Computed values

crystal	space group	case	theory	remark	result
SiH3/Ru(10-15)	-	slab cell with a surface area of 1.35 nm²	rev-vdW-DF2	at best metastable in rev-vdW-DF2	work function at an adsorbate density of 0.7 nm⁻² 4.86 eV; Δq_Bader per adsorbate (mean, negative for electron gain) at 0.7 nm⁻² 0.13 e; work function at an adsorbate density of 5.2 nm⁻² 4.81 eV; Δq_Bader per adsorbate (mean, negative for electron gain) at 5.2 nm⁻² 0.12 e; work function at an adsorbate density of 5.9 nm⁻² 4.78 eV; Δq_Bader per adsorbate (mean, negative for electron gain) at 5.9 nm⁻² 0.15 e
amorphous HfO2 with 6.7 OH per nm²	-	C atom (in C4H10Al; bonded to 2 H, C and Al; one of 2 alike) of the adsorbed product of the step O-H* + AlEt3 → O-AlEt2* + C2H6, coverage 0.84 per nm²	PBEsol ΔSCF on r2SCAN+rVV10 geometries	its lab check passed, but had no case like this; one small patch, and a learned potential made the glass; the product may have lower forms	binding energy E_b of the carbon 1s level with respect to the vacuum level of the surface without adsorbates (calibrated to one measured line) 287.64 eV
Co(CO)3(NO)/fluorinated α-Al2O3(0001) (15.3 bridging F nm⁻²)	-	adsorbed without dissociation, 0.73/nm²	RPBE-D3//r2SCAN+rVV10	not checked against measurements	adsorption energy (negative if bound) -0.37 eV
amorphous SiO2 with 4.1 OH per nm²	-	reaction [C4H12NSi]* + Mo(PhEt)2 → [C4H12NSi]Mo(PhEt)* + PhEt (Mo(PhEt)2 = bis(ethylbenzene)molybdenum) at a full inhibitor layer of bis(dimethylamino)dimethylsilane (bound by SiMe2(NMe2)2 + H* → SiC4H12N* + C2H7N; 2.1 per nm²), 1.45 nm² cell, gas at 10 Pa	transition-state theory on r2SCAN+rVV10	not checked against measurements; from a constrained structure, not a true saddle; one patch of a glass that a learned potential made; the slab has a lower form; with estimated vibrations	Arrhenius activation energy referenced to the adsorbed state at 250 °C 1.95 eV; lg(A/s⁻¹) for the forward reaction of the adsorbed reactant, T = 250 °C 12.7; log10 of the first-order rate constant for reaction of the adsorbed species, in s⁻¹, at 250 °C -6.1; log10 of the reaction probability per surface collision at 250 °C -19.2
bilayer of WSSe (S-W-Se from the bottom) on MoSe2 sliding from AbA BcB to AbA CaC stacking	-	stacking notation starts at the bottom, capitals mark anions, common in-plane lattice imposed on the layers	DFT (LDA)	not checked against measurements; the LDA lacks long-range dispersion	interlayer binding energy (in AbA BcB stacking) 13.25 meV/Å²
the reaction SiHCl2* → SiCl2* + H* on Rh(211)	-	-	harmonic transition-state theory on optB88-vdW//rev-vdW-DF2	the same calculation in rev-vdW-DF2 missed its lab check on barriers; the saddle is mainly another motion than the bond's breaking	log₁₀ of the forward rate constant k_f (s⁻¹) at 200 °C 9.6; log₁₀ of the forward rate constant k_f (s⁻¹) at 300 °C 10.1; log₁₀ of the forward rate constant k_f (s⁻¹) at 400 °C 10.5; log10 of the site-normalized backward rate constant in s⁻¹ at unit coverages, 300 °C 2.3
Σ3 (112)[1-10] symmetric tilt CSL boundary in CsCl-type RuAl with Al substituted by Ru	-	areal concentration: one antisite defect in every 0.87 nm²	DFT-PBEsol	not checked against measurements	solute binding energy at the most stable site relative to a substitutional site in bulk RuAl, negative if bound -1.27 eV
interstitial H in a-InGaZnO4 cooled at a rate of 3 K ps⁻¹	-	per-site values, averaged	HISS	a learned potential made the glass; not checked against measurements; leaves out levels buried in the valence band, so may be too shallow; some of its traps are shallow in r2SCAN, and may ionise in a larger cell	filled Kohn-Sham defect level relative to the conduction band minimum (charge -1, as a hydroxyl beside two trapped electrons) -1.36 eV
gas-phase dissociative electron attachment e⁻ + SiH3(nPr) → SiH2(nPr)⁻ + H	-	-	ωB97M-V//ωB97X-D3(BJ)	not checked against measurements	thermochemical threshold at 0 K 2.66 eV
the reaction CH3C(CH3)NC* → CH3C(CH2)NC* + H* on Ni/Si-terminated NiSi(111)	-	-	harmonic transition-state theory on r2SCAN+rVV10//rev-vdW-DF2	the same calculation in rev-vdW-DF2 missed its lab check on barriers; the surface itself rearranges	log10 of the site-normalized backward rate constant in s⁻¹ at unit coverages, 300 °C -3.5
Y3Pd2Si3	Cmcm	r2SCAN structure, axes a < b < c	DFT-r2SCAN	-	G/A (ballistic) across (001) 0.132 ×10¹⁵ S/m²; G/A (ballistic) across (100) 0.271 ×10¹⁵ S/m²; G/A (ballistic) across (010) 0.273 ×10¹⁵ S/m²; G/A (ballistic) across (110) 0.268 ×10¹⁵ S/m²; G/A (ballistic) across (101) 0.263 ×10¹⁵ S/m²; G/A (ballistic) across (011) 0.230 ×10¹⁵ S/m²
Co_4 on ML 1T-PtSe2	-	unreacted with the surface	HSE06+D3(BJ)//r2SCAN+rVV10	the same calculation in r2SCAN+rVV10 missed its lab check; rests on an intact structure that is metastable against reacting with the surface; the program warned about an electronic state; the heaped form may be barely stable, or a saddle; the flat form isn't level	energy of the heaped or upright form less the flat-lying form 0.05 eV
TiSi	Pnma	free-standing 0.42 nm diameter [100] nanowire, 6 atoms per repeat, as Ti3Si3	PBEsol on rescaled r2SCAN geometries	partly reconstructed from the ideal cut	maximum magnetic moment per atomic site 0.76 μ_B; min. on-site moment μ_min (negative if antiparallel to μ_max) -0.04 μ_B; net total of the atom-resolved magnetic moments (6-atom cell) 1.65 μ_B
the gas-phase dissociative ionization e⁻ + Mo(O)MeCl → MoMeCl⁺ + O + 2 e⁻	-	-	B2GP-PLYP-D3(BJ)//ωB97X-D3(BJ)	not checked against measurements	thermochemical threshold at 0 K 14.89 eV
wurtzite-type AlN with magnesium substituted on 25% and tantalum on 12.5% of the cation sites	-	(0001) growth plane, -2% biaxial strain, disorder represented by a single quasi-random Al30Mg12Ta6N48 supercell	DFT-PBEsol	not checked against measurements	clamped static relative permittivity perpendicular to the c axis 9.30; static k value along c at fixed strain 11.35
sulfur–nickel neutral-atom pair in isolation	-	lowest-energy state found, with respect to the isolated atoms	scalar-relativistic PBE0	not checked against measurements	E_int at R = 0.5 Å 856.0 eV; E_int at R = 0.6 Å 491.5 eV; E_int at R = 0.7 Å 272.8 eV; E_int at R = 0.8 Å 152.4 eV; E_int at R = 0.9 Å 88.58 eV; E_int at R = 1 Å 53.37 eV
Rh adatom on Mo(110)	-	unreacted with the surface	r2SCAN+rVV10	this method missed its lab check	adatom binding energy E_b, free-atom reference (positive = bound) 5.99 eV
a single Cu adatom on bare TiC(100)	-	-	RPBE	the same calculation in r2SCAN+rVV10 missed its lab check on barriers	hopping barrier along the easiest diffusion direction 0.238 eV
clean tungsten (110) surface	-	reaction HfCp(NMe2)3 → C11H22HfN3* + H* (by C-H scission; HfCp(NMe2)3 = (cyclopentadienyl)tris(dimethylamido)hafnium) at a full inhibitor layer of (dimethylamino)trimethylsilane (bound by SiMe3(NMe2) → SiC5H14N* + ½ H2; 2.0 per nm²), in-plane cell area 1.48 nm²	r2SCAN+rVV10	the inhibitors move aside, over an unknown barrier	C–H distance between the reacting atoms in the transition state 1.45 Å; H–W distance between the reacting atoms in the transition state 1.83 Å; C–W distance between the reacting atoms in the transition state 2.21 Å
nickel disilicide (NiSi2)	-	A-type step on the (111) surface, fluorite structure, unreconstructed, full Si-Ni-Si trilayer termination, single-layer step on vicinal (112), terrace width 8.8 Å, second most stable edge in PBEsol at midpoint chemical potentials, lowest-coordinated edge atom 5-fold Si, 1 excess Si per period relative to bulk and terraces	LDA on rescaled PBEsol geometries	rough, as it depends on the slab's thickness; such dipoles came out smaller than the few measured ones	electric dipole moment of one repeat length of step (positive for work function change ΔΦ < 0) -0.125 D
the gas-phase reaction Sn(NEt2)4 + H2S → Sn(NEt2)3(SH) + HNEt2	-	-	PBE0-D3(BJ)	-	absolute value of the TS imaginary frequency 725 1/cm; TS S-H bond distance (cleaving bond) 1.603 Å; TS Sn-N bond distance (cleaving bond) 2.119 Å; forming N-H bond length in the transition state 1.332 Å; forming Sn-S bond length in the transition state 3.862 Å
CH3C* → CH2C* + H* on the Si-terminated tetragonal MoSi2(112) surface	-	-	harmonic transition-state theory on optB88-vdW//rev-vdW-DF2	the same calculation in rev-vdW-DF2 missed its lab check on barriers; the surface itself rearranges	log10 of the site-normalized backward rate constant in s⁻¹ at unit coverages, 300 °C 3.6
electron-attachment-induced cleavage of vapor-phase TaO2(OH) into neutral TaO(OH) and the atomic oxygen anion	-	-	CCSD(T)//ωB97X-D3(BJ)	not checked against measurements	thermochemical threshold at 0 K 5.20 eV
Nb	Im-3m	free-standing 1.97 nm diameter [111] nanowire, 48 atoms per repeat, 300 K, current along the wire	DFT-r2SCAN	not checked against measurements; the k-mesh may miscount a channel	ballistic conductance G_b 33.6 G₀; ballistic conductance per unit cross-sectional area 0.853 ×10¹⁵ S/m²; conductance per unit cross section relative to bulk in the ballistic limit 0.461; bulk-normalized conductivity (CRTA, same τ as bulk) 0.266
the gas-phase ion-pair formation e⁻ + C5F10O → (CF3)2CFCO⁻ (as loosely held pieces) + CF3⁺ + e⁻	-	parent molecule: perfluoro(3-methyl-2-butanone)	B2GP-PLYP-D3(BJ)//ωB97X-D3(BJ)	not checked against measurements	thermochemical threshold at 0 K 9.87 eV
amorphous Ga-Zn oxide (Ga:Zn = 2:1)	-	O atom (neighbours Ga at 1.90 Å (which has 5 O), Ga at 1.91 Å (3 O), Zn at 1.95 Å (4 O); 2.38 Å from the defect) at an O vacancy holding one H (charge -1; as H on metal; the missing O was bonded to 2 Ga and 1 Zn; nearest metals Ga at 1.4 Å, Zn at 1.5 Å, Ga at 2.1 Å, Zn at 3.1 Å and Ga at 3.3 Å)	HSE06 on r2SCAN geometries	such values missed their lab check; a learned potential made the glass; metals trap two of the electrons, and in HSE06 such forms are almost never as stable as charge +1	¹⁷O quadrupolar coupling constant C_Q 6.29 MHz; quadrupole asymmetry parameter η 0.11
one rhenium atom on free-standing monolayer 1H-WSe2 with one tungsten vacancy	-	-	rev-vdW-DF2 on r2SCAN+rVV10 geometries	the same calculation in r2SCAN+rVV10 missed its lab check	energy of the most strongly bound site measured from the adatom state on the pristine sheet -10.80 eV
zinc-blende gallium(III) arsenide	-	P on the Ga site, charge +1, spin 1/2, about C3v symmetry, nucleus: Ga with 4 As at 2.45 to 2.46 Å, 6.16 Å from the atom with the most spin, mean of 6 alike	PBEsol on HSE06 geometries	the isotropic part lacks core polarization	A_iso(⁶⁹Ga) 58.6 MHz; dipolar hyperfine coupling T(⁶⁹Ga) (A∥ = A_iso + 2T) 1.41 MHz
heavily doped SiGe (F-43m) with 3.12% substitution of Si by Sb ([Sb] = 7.3×10²⁰ cm⁻³)	-	ordered-alloy model without spin-orbit coupling, periodic arrangement of neutral dopant atoms, undoped bulk r2SCAN cell dimensions	TASK on r2SCAN geometries	not checked against measurements	E_F relative to the CB edge 0.230 eV
decomposition of surface-bound CH4 to surface-bound CH3 and hydrogen adatom on Ir(211)	-	-	rev-vdW-DF2	this method missed its lab check	activation energy (E_a) relative to the adsorbed reactant state 0.23 eV; saddle-point energy with respect to the gaseous reactant 0.01 eV
amorphous Si3N4 slab bearing 4.3 NH2 and 4.3 NH per square nanometer of surface	-	etch step (*N)2(*NH)Si(NH2) + HF(g) → (*N)2(*NH)SiF + NH3(g) (HF replacing NH2, with a neighbouring group of the surface as the proton's relay), initial coordination shell of the reacting Si: 4 N at 1.71, 1.71, 1.81 and 1.85 Å, scissile bond 1.71 Å, supercell area 1.16 nm²	r2SCAN+rVV10	one patch of a glass that a learned potential made; one site of one small amorphous model; the surface is metastable, as it has a lower form	zero-point contribution to the adsorption energy of the reactant 0.08 eV
adatom of H on the Se face on free-standing monolayer MoSSe (Janus 2H)	-	-	r2SCAN+rVV10+SOC	the same atoms are lower as another defect; such values missed their lab check	E(0/1+) - E_VBM 0.59 eV; E_CBM - E(0/1+) 1.01 eV; Fermi-level position of the +1/0 charge-state transition, with the vacuum level as zero -5.23 eV; E(1−/0) - E_VBM 1.49 eV; E_CBM - E(1−/0) 0.11 eV; Fermi-level position of the 0/-1 charge-state transition, with the vacuum level as zero -4.33 eV